Calculated properties

[DFT-r2SCAN] hafnium zirconium nitride Hf2ZrN4 (Cmcm, #63): constant-volume specific heat (Cv, 298 K) = 0.262 J/(g K)
[DFT-r2SCAN] LaSbF8 (P21/m, #11): wavenumber of the most intense Raman band = 636 cm-1, Raman peak area percent (strongest line) = 40, Raman scattering efficiency of the most intense mode = 58 ×10⁻⁹ per cm per sr, differential Raman cross section per unit volume summed over all lines = 150 ×10⁻⁹ per cm per sr, average electronic dielectric constant = 2.19
[DFT-r2SCAN] strontium calcium palladium oxide Sr7CaPd2O12 (R32, #155) (remark: signs depend on the cell's orientation): electrooptic constant r11 = -0.51 pm/V, electrooptic constant r41 = 0.22 pm/V
[r2SCAN+rVV10 and r2SCAN] potassium telluride K5Te3 (I4/m, #87): frequency of the strongest IR mode = 94 cm-1, integrated intensity of the strongest infrared absorption band = 148 km/mol, total infrared intensity = 641 km/mol, maximum polar LO phonon wavenumber = 159 cm-1
[r2SCAN + SOC] strontium calcium sulfide SrCa5S6 (C2/m, #12), holes: maximum PF/τ at 300 K with a Seebeck coefficient of at least 100 μV/K in magnitude = 9.1 ×10¹⁰ W/(m K² s)
[HSE06 + SOC] Ca4SbAsO (I4mm, #107), holes: thermoelectric power at 600 K and a carrier density of 1e+18 cm⁻³ = 525 μV K⁻¹, thermoelectric power at 600 K and a carrier density of 1e+19 cm⁻³ = 332 μV K⁻¹, thermoelectric power at 600 K and a carrier density of 1e+20 cm⁻³ = 170 μV K⁻¹, thermoelectric power at 600 K and a carrier density of 1e+21 cm⁻³ = 64 μV K⁻¹
[HSE06 + SOC] Cd4TeSe2S (I-42m, #121), holes: maximum S²σ/τ at 300 K = 6.5 ×10¹⁰ W/(m K² s), maximum S²σ/τ at 600 K = 20 ×10¹⁰ W/(m K² s), maximum S²σ/τ at 900 K = 36 ×10¹⁰ W/(m K² s)
[DFT-r2SCAN] Zn(N3)2 (C2) (remark: signs depend on the cell's orientation): electrooptic constant r61 = 0.30 pm/V, electrooptic constant r32 = -0.06 pm/V
[DFT-r2SCAN] intermetallic BaGa4 (I4/mmm, #139): Tc (μ* = 0.10) = 0.75 K, Tc (μ* = 0.16) = 0.13 K
[r2SCAN + SOC] barium silver silicide Ba2AgSi3 (Fddd, #70) (remark: The undoped crystal's own electrons and holes change the coefficient by 10 μV/K or more up to 10¹⁹ per cm³ at 300 K, up to 10²⁰ at 600 K and up to 10²¹ at 900 K, and the second set's often at heavier doping and lower temperature too. Those values, of which some even have their sign reversed, hang on the gap, and on giving electrons and holes the same relaxation time. r2SCAN usually makes a gap too narrow. HSE06 gives these bands a gap of 0.17 eV): intrinsic a-axis conductivity normalised by the relaxation time τ at 300 K = 0.46 ×10¹⁸ per Ω m s, intrinsic a-axis conductivity normalised by the relaxation time τ at 600 K = 3.3 ×10¹⁸ per Ω m s, intrinsic a-axis conductivity normalised by the relaxation time τ at 900 K = 7.8 ×10¹⁸ per Ω m s, b-axis electrical conductivity per relaxation time σ/τ of the undoped material at 300 K = 0.63 ×10¹⁸ per Ω m s, b-axis electrical conductivity per relaxation time σ/τ of the undoped material at 600 K = 4.6 ×10¹⁸ per Ω m s, b-axis electrical conductivity per relaxation time σ/τ of the undoped material at 900 K = 11 ×10¹⁸ per Ω m s
[DFT-PBEsol] manganese germanide Mn2Ge (P-62m, #189): EPC constant λ for minority-spin electrons = 0.29, transport e-ph coupling strength of minority-spin electrons = 0.29
[HSE06 + SOC] SrTiB2O6 (R-3, #148), electrons: maximum S²σ/τ at 300 K = 9.5 ×10¹⁰ W/(m K² s), maximum S²σ/τ at 600 K = 20 ×10¹⁰ W/(m K² s), maximum S²σ/τ at 900 K = 22 ×10¹⁰ W/(m K² s)
[r2SCAN + SOC] barium tin sulfide BaSnS2 (P21/c, #14), electrons: thermoelectric power at 600 K and a carrier density of 1e+18 cm⁻³ = -620 μV K⁻¹, thermoelectric power at 600 K and a carrier density of 1e+19 cm⁻³ = -423 μV K⁻¹, thermoelectric power at 600 K and a carrier density of 1e+20 cm⁻³ = -235 μV K⁻¹, thermoelectric power at 600 K and a carrier density of 1e+21 cm⁻³ = -84 μV K⁻¹
[DFT-r2SCAN] L21 GaTiCo2: average on-site force constant of Co = 159 N/m, average on-site force constant of Ti = 198 N/m, average on-site force constant of Ga = 165 N/m
[r2SCAN+U] magnesium vanadium oxide Mg2VO4 (I41/amd, #141): energy above the convex hull = 43 meV atom⁻¹, density = 3.76 g/cc; vs experimental value: Mg2VO4 (spinel, Fd-3m): density 3.66 g/cm³ (X-ray density)
[HSE06 + SOC] Sr2BiGaO6 (I4/m), electrons: thermoelectric power at 600 K and a carrier density of 1e+18 cm⁻³ = -431 μV K⁻¹, thermoelectric power at 600 K and a carrier density of 1e+19 cm⁻³ = -239 μV K⁻¹, thermoelectric power at 600 K and a carrier density of 1e+20 cm⁻³ = -85 μV K⁻¹